{"formula": "Sb4O2S2TeSe", "sg": "Cm", "case": "-1% [010] uniaxial strain", "xc": "HSE06+D3(BJ)", "calculated band gap [eV]": 1.18}
{"formula": "ScHfNbO6", "sg": "P-31c", "xc": "PBEsol", "bulk modulus B0 [GPa]": 176}
{"formula": "MgCu2SiSeTe3", "sg": "Cm", "case": "(001) plane strained biaxially by +1.5%", "xc": "r²SCAN", "lowest zone-centre optic mode frequency (negative when imaginary) [cm⁻¹]": 53.08}
{"formula": "CuPt-ordered Ga0.5Al0.5As", "sg": "R3m", "xc": "GFN1-xTB (tight binding)", "mean atomic volume [Å³/atom]": 22.8}
{"formula": "Zr3ZnGa3Ge2", "sg": "P-62m", "xc": "r²SCAN", "D(E) averaged from about 0.2 eV below to about 0.2 eV above EF [states/eV per atom]": 0.516}
{"formula": "MgZr2In3", "sg": "P4/mmm", "xc": "PBEsol", "calculated band gap [eV]": 0.00}
{"formula": "Rh2O3(II)-type Ga2O3", "case": "(100) plane strained biaxially by +2%, remaining dimensions unchanged", "xc": "LDA", "calculated smallest direct gap [eV]": 2.263, "experiment": "unstrained Ga2O3 (β, C2/m): smallest direct gap = 4.9 eV (ARPES)"}
{"formula": "GaN", "sg": "R3m", "case": "(0001) plane strained biaxially by +1.6%, remaining dimensions unchanged", "xc": "TASK", "calculated band gap [eV]": 2.61, "experiment": "unstrained GaN (hexagonal, P63mc): band gap = 3.4 eV"}
{"formula": "WTi2ZrC4", "sg": "R3m", "xc": "PBEsol", "D(E) averaged from about 0.2 eV below to about 0.2 eV above EF [states/eV per atom]": 0.268, "G_Hill [GPa]": 201.6, "polycrystalline Young's modulus (Hill) [GPa]": 489.8, "elastic constant C11 [GPa]": 550.4, "elastic constant C12 [GPa]": 136.6, "elastic constant C13 [GPa]": 171.1}
{"formula": "NbWMo4", "sg": "Cmm2", "xc": "PET-OMAD-S (machine-learned potential)", "bulk modulus B0 [GPa]": 245}
{"formula": "CsRbK2Zn2O4", "sg": "Amm2", "xc": "r²SCAN+D3(BJ)", "mean atomic volume [Å³/atom]": 22.2}
{"formula": "Na2InGaH4", "sg": "Amm2", "case": "+0.8% uniaxial strain along [001]", "xc": "r²SCAN", "elastic strain energy [meV per atom]": 0.124, "uniaxial stress (tension positive) [GPa]": 0.306}
{"formula": "ordered Sn1.5Si1.5Pb", "sg": "Amm2", "xc": "HSE06", "formation enthalpy [eV per atom]": 0.27}
{"formula": "ZnSnBi2", "sg": "I-42d", "xc": "r²SCAN", "cell length a [Å]": 6.505, "lattice parameter c [Å]": 13.12, "D_calc [g/cc]": 7.203, "mean nearest-neighbor separation [Å]": 2.777}
{"formula": "ReNiB2", "sg": "Amm2", "xc": "LDA", "D(E) averaged from about 0.2 eV below to about 0.2 eV above EF [states/eV per atom]": 0.319, "average band velocity magnitude at EF [10⁵ m/s]": 3.813}
{"formula": "SrAl2Sb2", "sg": "R-3m", "xc": "LDA (VWN)", "D(E) averaged from about 0.2 eV below to about 0.2 eV above EF [states/eV per atom]": 0.038}
{"formula": "ordered Zn0.75Cd0.25S0.25Se0.5Te0.25", "sg": "P1", "xc": "HSE06", "calculated band gap [eV]": 2.00}
{"formula": "CuCd2GaSe4", "sg": "I-4", "case": "(110) plane strained biaxially by -2.4%", "xc": "PBEsol", "remark": "without LO-TO splitting", "highest phonon wavenumber at q = 0 (without LO–TO splitting) [cm⁻¹]": 250}
{"formula": "TaPt", "sg": "Pmma", "case": "+2% [001] uniaxial strain", "xc": "HSE06", "remark": "without LO-TO splitting", "highest phonon wavenumber at q = 0 (without LO–TO splitting) [cm⁻¹]": 183}
{"formula": "La2NbAsO8", "sg": "I-4m2", "case": "(100) plane strained biaxially by +1%", "xc": "PBEsol", "remark": "without LO-TO splitting", "highest phonon wavenumber at q = 0 (without LO–TO splitting) [cm⁻¹]": 863}
{"formula": "Nb3Ga", "sg": "Pmmn", "xc": "r²SCAN+SOC", "formation enthalpy [eV per atom]": -0.15}
{"formula": "LaAu2Cu2", "sg": "I4/mmm", "xc": "HSE06", "D(E) averaged from about 0.2 eV below to about 0.2 eV above EF [states/eV per atom]": 0.386}
{"formula": "MgIn2GeN4", "sg": "I-42m", "case": "(100) plane strained biaxially by -0.5%", "xc": "PET-OMAD-S (machine-learned potential)", "elastic strain energy [meV per atom]": 0.381, "mean in-plane normal stress in the tension-positive convention [GPa]": -0.896}
{"formula": "TiN", "sg": "Pm-3m", "xc": "SCAN", "D(E) averaged from about 0.2 eV below to about 0.2 eV above EF [states/eV per atom]": 0.824}
{"formula": "RbLiTeCl6", "sg": "P312", "xc": "HISS", "calculated smallest direct gap [eV]": 4.283, "G_Hill [GPa]": 5.84, "polycrystalline Young's modulus (Hill) [GPa]": 15.25, "elastic constant C11 [GPa]": 24.66, "elastic constant C12 [GPa]": 10.68, "elastic constant C13 [GPa]": 8.59}
{"formula": "BaLaTi2O5", "sg": "P4/mmm", "xc": "r²SCAN", "cell length a [Å]": 3.981, "lattice parameter c [Å]": 7.668, "D_calc [g/cc]": 6.175, "mean nearest-neighbor separation [Å]": 2.157}
{"formula": "Sc2MoAl2Ga", "sg": "C2/m", "xc": "r²SCAN", "D(E) averaged from about 0.2 eV below to about 0.2 eV above EF [states/eV per atom]": 0.705}
{"formula": "Hg6SSe4Te", "sg": "P3m1", "xc": "PBEsol", "mean atomic volume [Å³/atom]": 29.2}
{"formula": "TiAg", "sg": "Pmma", "case": "(010) plane strained biaxially by +2.4%", "xc": "r²SCAN", "lowest zone-centre optic mode frequency (negative when imaginary) [cm⁻¹]": 79.90}
{"formula": "NaSrAs", "sg": "F-43m", "xc": "PBEsol", "remark": "doubtful", "hole conductivity effective mass (directional harmonic mean) [m₀]": 1.122}
{"formula": "VF2Cl2", "sg": "P2/c", "xc": "r²SCAN+D3(BJ)", "cell length a [Å]": 5.287, "lattice parameter c [Å]": 4.843, "D_calc [g/cc]": 2.747, "mean nearest-neighbor separation [Å]": 1.947, "lattice parameter β (conventional cell) [degrees]": 96.72}
{"formula": "Ba2ScAuO6", "sg": "Fm-3m", "xc": "HSE06", "mean atomic volume [Å³/atom]": 13.6}